First-principles data

r2SCAN run on Ba3AgSbO6 (R-3c) finished: average volume per atom = 16.8 Å3/atom
r2SCAN run on 4H-SiC crystal grown in hydrogen (10^−1 bar, 2200 °C, anion share 1) with Al incorporated at 10^20.45 cm⁻³ (remark: hydrogen from H2 or its compound with the anion, whichever gives it the lower chemical potential) finished: log₁₀(p/cm⁻³) = 20.45, acceptor energy level = 0.160 eV, log10 of the solubility limit in cm⁻³ = 20.65, thermodynamic supersaturation = -0.203 eV
r2SCAN run on LuScCo2Ni2 (Imm2) finished: E_form = -0.33 eV atom⁻¹
r2SCAN+rVV10 run on PbPt2O6 (P-31m) finished: ρ_calc = 10.18 g cm⁻³, cohesive energy = 4.33 eV atom⁻¹
r2SCAN+rVV10 run on K2Na3(N3)5 (C2/m) finished: E_form = -0.17 eV atom⁻¹
HSE06+D3 run on ZnAl2Te4 (I-42m) finished: average volume per atom = 28.9 Å3/atom
r2SCAN run on Ni4SnBi (I4/mmm), (001) surface, no spin finished: surface energy γ = 0.10 J/m^2
r2SCAN run on SrNi2As2 (I4/mmm), (001) surface, no spin finished: WF = 1.94 eV